Calculated properties

formula & system & functional & mean density of states in a window of roughly ±0.2 eV centred on E$_{F}$ [states/eV per atom] & average electron speed at the Fermi level [10⁵ m/s] \\
\hline
fcc Cu & at 1.5 GPa & LDA & 0.287 & 11.13 \\